α-quartz-type aluminum orthophosphate, biaxial ε∥ = -1.6%, (0001) plane
functional: CHGNet 0.3.0+D3(BJ) (machine-learned potential)
strain energy per atom: 0.934 meV/atom
mean in-plane stress σ∥ (positive = tensile): -0.845 GPa

Mg6SeTe5 [Cmmm], biaxial ε∥ = +1.6%, (001) plane
functional: DFT (PBEsol)
strain energy per atom: 4.144 meV/atom
mean in-plane stress σ∥ (positive = tensile): 1.613 GPa

tetragonal perovskite barium titanium oxide, under uniaxial strain of -2% in the [100] direction
functional: SevenNet-l3i5 (machine-learned potential)
strain energy per atom: 3.027 meV/atom
uniaxial tensile stress (negative in compression): -3.542 GPa

NaO [P-62m], -2.4% biaxial strain in the (11-20) plane
functional: DFT (PBE)
strain energy per atom: 5.618 meV/atom
mean in-plane stress σ∥ (positive = tensile): -2.797 GPa

Ag3Cu3Sn2 [Pm], +2% uniaxial strain along [001], other dimensions held
functional: PET-OMat-S (machine-learned potential)
strain energy per atom: 1.888 meV/atom
uniaxial tensile stress (negative in compression): 1.720 GPa

Ti2NbN3 [Immm], biaxial ε∥ = +1.5%, (001) plane
functional: SevenNet-l3i5 (machine-learned potential)
strain energy per atom: 6.452 meV/atom
mean in-plane stress σ∥ (positive = tensile): 6.835 GPa

CaMnBi2 [P4/nmm], -2% biaxial strain in the (110) plane
functional: PET-OMat-S (machine-learned potential)
strain energy per atom: 5.095 meV/atom
mean in-plane stress σ∥ (positive = tensile): -1.484 GPa

hafnium(IV) selenide [P2_1/c], biaxial ε∥ = +2%, (100) plane
functional: DFT (PBE)
strain energy per atom: 8.392 meV/atom
mean in-plane stress σ∥ (positive = tensile): 2.787 GPa

TaNbP2 [Imm2], +1% biaxial strain in (010), no Poisson relaxation
functional: DFT (PBEsol)
strain energy per atom: 4.471 meV/atom
mean in-plane stress σ∥ (positive = tensile): 4.470 GPa

TiSn3S4Se4 [Cm], uniaxial strain ∥ [100]: +3%, transverse dimensions constant
functional: r2SCAN meta-GGA
strain energy per atom: 5.284 meV/atom
uniaxial tensile stress (negative in compression): 2.320 GPa

zinc blende indium(III) arsenide [F-43m], uniaxial strain ∥ [001]: +2%, transverse dimensions constant
functional: DFT (PBEsol)
strain energy per atom: 2.681 meV/atom
uniaxial tensile stress (negative in compression): 1.526 GPa

ZrTiS2Se2, freestanding sheet, uniaxial strain εyy = +1%, y in-plane and ⊥ shortest lattice vector
functional: DFT (PBEsol)
strain energy per atom: 0.784 meV/atom
uniaxial stress (tension positive): 0.713 N/m

NbMo3C2N2 [P3m1], biaxial ε∥ = +3.6%, (0001) plane
functional: PET-MAD-S 1.6 (machine-learned potential)
strain energy per atom: 41.21 meV/atom
mean in-plane stress σ∥ (positive = tensile): 16.87 GPa

3R-YCuO2, under uniaxial strain of -0.5% in the [0001] direction
functional: DFT (PBE)
strain energy per atom: 0.244 meV/atom
uniaxial tensile stress (negative in compression): -0.998 GPa

HfMoN2 [P-6m2], +1.6% biaxial strain in (10-10), no Poisson relaxation
functional: MACE-MPA-0 (machine-learned potential)
strain energy per atom: 11.52 meV/atom
mean in-plane stress σ∥ (positive = tensile): 9.969 GPa

B2 cobalt monoaluminide, under uniaxial strain of +3% in the [111] direction
functional: SevenNet-0 (machine-learned potential)
strain energy per atom: 7.691 meV/atom
uniaxial tensile stress (negative in compression): 6.490 GPa

GaAl3N4 [P3m1], biaxial ε∥ = -1.5%, (0001) plane
functional: PET-MAD-S 1.6 (machine-learned potential)
strain energy per atom: 6.860 meV/atom
mean in-plane stress σ∥ (positive = tensile): -7.055 GPa

VSnSe4, freestanding sheet, +0.8% in-plane biaxial strain
functional: DFT (PBEsol)
strain energy per atom: 0.908 meV/atom
mean in-plane 2D stress (positive = tensile): 0.595 N/m

Si3Sn [P-4m2], biaxial ε∥ = -1.6%, (001) plane
functional: DFT (PBE)
strain energy per atom: 5.179 meV/atom
mean in-plane stress σ∥ (positive = tensile): -2.155 GPa

Sc4IrPtGa2 [R-3m], biaxial ε∥ = -1.6%, (0001) plane
functional: PET-OMat-S (machine-learned potential)
strain energy per atom: 5.751 meV/atom
mean in-plane stress σ∥ (positive = tensile): -3.216 GPa

W3MoO12 [P4/mmm], biaxial ε∥ = -2.4%, (110) plane
functional: r2SCAN meta-GGA
strain energy per atom: 24.59 meV/atom
mean in-plane stress σ∥ (positive = tensile): -12.06 GPa

willemite-II trisilicon tetranitride, biaxial ε∥ = -1%, (001) plane
functional: DFT (PBEsol)
strain energy per atom: 2.187 meV/atom
mean in-plane stress σ∥ (positive = tensile): -3.509 GPa

211 MAX phase vanadium aluminium carbide, +2% biaxial strain in (0001), no Poisson relaxation
functional: PET-OMAD-S (machine-learned potential)
strain energy per atom: 11.01 meV/atom
mean in-plane stress σ∥ (positive = tensile): 7.252 GPa

KNaH2S2 [Pm], biaxial ε∥ = -1.5%, (001) plane
functional: PET-OMat-S (machine-learned potential)
strain energy per atom: 0.477 meV/atom
mean in-plane stress σ∥ (positive = tensile): -0.262 GPa

BaAlSi [P-6m2], biaxial ε∥ = -1.5%, (0001) plane
functional: PET-OMAD-S (machine-learned potential)
strain energy per atom: 5.067 meV/atom
mean in-plane stress σ∥ (positive = tensile): -2.168 GPa

NbVO5 [Cm], [010], [100] shear strain component = +4.5%
functional: PET-OMat-S+D3(BJ) (machine-learned potential)
strain energy per atom: 1.873 meV/atom
τ: 0.982 GPa

strontium titanium oxide [Imma], under uniaxial strain of -1% in the [100] direction
functional: CHGNet 0.3.0 (machine-learned potential)
strain energy per atom: 0.812 meV/atom
uniaxial tensile stress (negative in compression): -2.075 GPa

W3GeSi5 [Imm2], [100], [001] shear strain component = +0.75%
functional: MACE-MPA-0 (machine-learned potential)
strain energy per atom: 0.419 meV/atom
τ: 1.302 GPa

BaSrTi2O6 [I4mm], +3% shear strain between [001] and [100]
functional: DFT-LDA
remark: doubtful
strain energy per atom: 4.285 meV/atom
τ: 3.822 GPa

Cd2SeTe [R-3m], -1.2% uniaxial strain along [0001]
functional: PET-OMAD-S (machine-learned potential)
strain energy per atom: 0.656 meV/atom
uniaxial tensile stress (negative in compression): -0.692 GPa

TiSTe, freestanding sheet, -1% in-plane biaxial strain
functional: SevenNet-l3i5 (machine-learned potential)
strain energy per atom: 1.189 meV/atom
mean in-plane 2D stress (positive = tensile): -0.512 N/m

B1 erbium monosulfide, under uniaxial strain of +2.4% in the [001] direction
functional: MACE-MPA-0 (machine-learned potential)
remark: not the ground state
strain energy per atom: 7.320 meV/atom
uniaxial tensile stress (negative in compression): 4.593 GPa